Simulation summary

crystal, symmetry, system, theory, remark, result
amorphous Al2O3 film surface with an areal OH density of 7.2/nm², -, "reaction SiMe3(OMe) → SiMe3* + OMe* (SiMe3(OMe) = methoxytrimethylsilane), lateral cell area 1.11 nm², under 10 Pa of gas", transition-state theory on rev-vdW-DF2//r2SCAN+rVV10, this method missed its lab check on sticking probabilities; one patch of a glass that a learned potential made; the slab has a lower form; with estimated vibrations, log10 of the rate constant of the reaction from the adsorbed state in s⁻¹ (250 °C) 2.0
ZnInGaO4 (IGZO), "R3m, rhombohedral", "substitutional vanadium on the In site, ordered host, 1×10²⁰ defects per cm³ in charge state +2, excluding free-carrier scattering", PBEsol (partly with r2SCAN force constants) + T-matrix and Boltzmann transport, "the same calculation in r2SCAN missed its lab check on dopants that give free carriers; the change in the bonds probably reaches beyond the atoms calculated; the real, disordered material conducts heat much less well", mean phonon-defect scattering rate from the mass change alone (0.5 THz) 0.0051 ns⁻¹; mean phonon-defect scattering rate from the mass change alone (1 THz) 0.076 ns⁻¹; mean phonon-defect scattering rate from the mass change alone (1.5 THz) 0.41 ns⁻¹; mean phonon-defect scattering rate from the mass change alone (2 THz) 0.92 ns⁻¹; mean phonon-defect scattering rate from the mass change alone (3 THz) 10 ns⁻¹; mean phonon-defect scattering rate from the mass change alone (4 THz) 19 ns⁻¹
gas-phase dissociative electron attachment e⁻ + TaCl4(NHtBu) → TaCl4 + NHtBu⁻, -, -, r2SCAN-D4//ωB97X-D3(BJ), not checked against measurements, thermochemical threshold energy at 0 K 2.73 eV
quartz (silicon dioxide), "P3221, trigonal", "substitutional vanadium on the Si site, charge 0, spin 1/2, about C2 symmetry, nucleus: O with 2 Si at 1.61 Å, 3.59 Å from the atom with the most spin, mean of 2 alike", r2SCAN on HSE06 geometries, in a test radical the isotropic part was over 25% off the all-electron value, isotropic ¹⁷O hyperfine coupling a -1.11 MHz; axial ¹⁷O hyperfine coupling b (A∥ = a + 2b) -0.29 MHz
Si(GeH3)2(OH)–SiH3 molecule in water, -, "unreacted, with the bond to be attacked shown as a dash", ωB97M-V/SMD//B3LYP-D4, -, Si-Si Wiberg bond order (bond to the leaving group) 0.97; intrinsic atomic orbital charge on the central Si 0.59 e; intrinsic atomic orbital charge on the leaving Si 0.39 e; HOMO energy -9.068 eV; LUMO energy (may be a diffuse state) 0.810 eV
"initially bare monoclinic HfO2(-111), then modified (O replaced by 2 F: 5.3 per nm²)", -, "recoil ejection of HfF from the surface, kick along the outward normal to the group HfF as a whole, which has 3 Hf-O and 4 Hf-F bonds to the surface and whose Hf lies 1.86 Å below the highest atom, 1.31 nm² cell at 0 K", HSE06 on r2SCAN geometries, not checked against measurements, frozen-atom removal energy (to take neutral HfF far away with every atom frozen) 20.82 eV
Si (elemental silicon), "Fd-3m, cubic", "Rh substituting for Si at the 90° Shockley partial, Burgers vector 1/6⟨112⟩, line along ⟨110⟩, glide plane (111), core structure: glide set, with the double-period reconstruction, one defect per 15.4 Å of line", r2SCAN meta-GGA, this method missed its lab check, "binding energy to the dislocation (positive if they attract, Fermi level 0.07 eV above the valence band) 0.28 eV; binding energy to the dislocation (positive if they attract, Fermi level 0.59 eV above the valence band) 1.09 eV"
"transfer of CH3CH from adsorbed Ru(CH3CH) to the Ru(10-11) surface, leaving a Ru adatom", -, -, rev-vdW-DF2, this method missed its lab check; an earlier saddle may be higher, activation barrier from the adsorbed reactant 0.27 eV
NbSi2 (niobium disilicide), "P6222, hexagonal", "randomly distributed Si_Nb substitutional defects, Nb-site fraction 10%, overall site fraction 3.2/100", DFT (PBEsol), many defects may have changed form on relaxing, typical distance from Nb to the nearest Nb 3.22 Å; typical distance from Nb to the nearest Si 2.60 Å; typical distance from Si to the nearest Si 2.55 Å
gas-phase ion-pair formation e⁻ + AuMe3(PMe3) → AuMe3⁻ + PMe3⁺ + e⁻, -, -, B2GP-PLYP-D3(BJ)//ωB97X-D3(BJ), not checked against measurements, thermochemical threshold energy at 0 K 8.44 eV
reaction SiI2* → SiI* + I* on Si-terminated ZrSi2(021) (axes c < a < b), -, -, harmonic transition-state theory on RPBE//rev-vdW-DF2, -, "log10 of the forward rate constant in s⁻¹ (200 °C) 10.8; log10 of the forward rate constant in s⁻¹ (300 °C) 11.1; log10 of the forward rate constant in s⁻¹ (400 °C) 11.3; log10 of the backward rate constant in s⁻¹ (300 °C, per site at unit coverages) 1.5; log10 of the reaction probability per collision from the gas (300 °C) 0.0"
gas-phase reaction SiH3I → SiHI + H2, -, -, PBE0-D3(BJ), the same calculation in ωB97M-V missed its lab check on main-group barriers, activation enthalpy at 298 K (one step) 234.1 kJ/mol; activation entropy at 298 K and 1 bar (one step) 16 J/(mol K)
amorphous InGaO_x (In/Ga = 3/1), -, "O atom (bonded to 2 In and 2 Ga; to 1 In and 2 Ga without the defect; 2.88 Å from the defect) at interstitial H (charge -1; as a hydroxyl; nearest metals In at 2.6 Å, Ga at 2.6 Å, In at 2.8 Å, In at 2.8 Å and In at 3.1 Å)", LAK on r2SCAN geometries, "such values missed their lab check; a learned potential made the glass; it may ionize in a larger cell; metals trap two of the electrons, and in HSE06 such forms are almost never as stable as charge +1; includes a lasting rearrangement of the glass", quadrupole coupling C_Q of ¹⁷O -1.83 MHz
β-Si3N4(0001) with surface group densities of 6.0 nm⁻² (OH) and 6.0 nm⁻² (NH), -, "bis(ethylcyclopentadienyl)ruthenium adsorbed on a full inhibitor layer of (dimethylamino)trimethylsilane (bound by SiMe3(NMe2) + H* → SiC3H9* + C2H7N; 2.0 per nm²), surface cell area 1.50 nm²", optB88-vdW//r2SCAN+rVV10, not checked against measurements; the slab has a lower form, molecular adsorption energy (negative if bound) -0.85 eV
NiI on the mixed nickel/silicon-terminated NiSi (111) surface, -, -, rev-vdW-DF2, -, shortest bond from adsorbate Ni to surface Si 2.22 Å; shortest bond from adsorbate Ni to surface Ni 2.51 Å; shortest bond from adsorbate I to surface Si 2.67 Å; Ni-I bond length within the adsorbate 2.55 Å
"AlN(10-10), with one NH2 on each top Al and one H on each top N", -, "reaction NH2* + aniline → NHPh* + NH3 (surface group's replacement), 0.93 nm² cell", RPBE//r2SCAN+rVV10, not checked against measurements; includes a rearrangement after desorption, desorption energy of the gaseous product -1.97 eV
the reaction MoOBr3* → MoOBr2* + Br* on Mo/N-terminated β-Mo2N(001), -, -, optB88-vdW//rev-vdW-DF2, this method puts whole depositions too far uphill, reaction energy (each species adsorbed separately) 0.13 eV
clean (111) surface of copper, -, "band of the C-C stretch of CH bonded to two C (mixed with the C-C stretch of CH bonded to two C and Cu; the 2nd highest in wavenumber of 3 such; one mode per cell) at the reacting site after the step aniline → NHPh* + H* (aniline dissociates at a bond to H), 0.9 nm² surface cell", DFT (PBEsol), not checked against measurements; the product may have lower forms, "infrared intensity (per cell, field normal to the surface) 0.0 km/mol"
Sc at the Σ9 (114)[1-10] symmetric tilt grain boundary in bcc Mo, -, one solute atom per 0.84 nm², r2SCAN meta-GGA, not checked against measurements, free-surface segregation energy from a substitutional site in bulk Mo (negative if bound) (solute at its most stable site on either fracture surface) -1.52 eV
amorphous In-Ga-Zn oxide (In:Ga:Zn = 4:2:3), -, "O atom (bonded to 2 In and 1 Ga; 3.17 Å from the defect) at an O vacancy (charge +2; the missing O was bonded to 1 In, 1 Ga and 1 Zn; nearest metals Zn at 2.2 Å, In at 2.2 Å, Ga at 2.3 Å, Zn at 3.3 Å and In at 3.4 Å)", r2SCAN meta-GGA, such values missed their lab check; a learned potential made the glass, quadrupole coupling C_Q of ¹⁷O 5.35 MHz; field-gradient asymmetry η 0.21
the gas-phase reaction MoOF4 + Si(CH3)(OSiH3)3 → MoO(CH3)F3 + SiF(OSiH3)3, -, second reactant: a molecular model of a methyl; surface modeled: a low-k organosilicate, transition-state theory with Eckart tunneling on r2SCAN-D4//ωB97X-D3(BJ) (ωB97X-V for some structures), "not checked against measurements; another of the model's groups binds in the highest saddle, which may lie too low", "log10 of the rate constant in cm³ molecule⁻¹ s⁻¹ (100 °C, high-pressure limit) -37.2; log10 of the rate constant in cm³ molecule⁻¹ s⁻¹ (200 °C, high-pressure limit) -32.7; log10 of the rate constant in cm³ molecule⁻¹ s⁻¹ (300 °C, high-pressure limit) -29.7; log10 of the rate constant in cm³ molecule⁻¹ s⁻¹ (400 °C, high-pressure limit) -27.6"
aqueous cleavage of the Si-N bond of Si(NH2)3-N(SiH3)2 (a cluster model of silicon nitride) by NH2OH (by its O), -, "with 3 extra explicit water molecules and 1 M etchant, via an associative route", ωB97M-V/SMD//B3LYP-D4, this method missed its lab check, electronic energy of the third intermediate relative to the separated reactants (adduct) -87.4 kJ/mol; electronic energy of the fourth transition state relative to the separated reactants (Si-N breaks) -11.4 kJ/mol; electronic energy of the product complex relative to the separated reactants -88.4 kJ/mol
rutile SnO2, P42/mnm, "vacancy on O's site, charge +2, no free-carrier scattering, 1e20 defects/cm³", r2SCAN + T-matrix and Boltzmann transport, this method missed its lab check on dopants that give free carriers; the defect's scattering is probably a little low; a lower structure may have been missed; this charge state may not be the stable one, mean phonon-defect scattering rate (1.5 THz) 2.2 ns⁻¹; mean phonon-defect scattering rate (2 THz) 8.8 ns⁻¹; mean phonon-defect scattering rate (3 THz) 56 ns⁻¹; mean phonon-defect scattering rate (4 THz) 57 ns⁻¹; mean phonon-defect scattering rate (6 THz) 77 ns⁻¹; mean phonon-defect scattering rate (8 THz) 85 ns⁻¹
O-vacancy defect near the interface of an amorphous SiO2 film on amorphous InGaZnO4 (model #2), -, "at a depth of 3.2 Å in amorphous InGaZnO4 from interface 1, with 2 Ga and 1 Zn nearest neighbors", HISS, one site in one model; a metastable level in HSE06; the glass itself may hold the carrier; a nearby site is lower; a lower state of another sort isn't counted; not converged with the cell's size; a lower structure may be missing; the same calculation in HSE06 missed its lab check, transition level above valence band of amorphous InGaZnO4 (+2/+1) 2.82 eV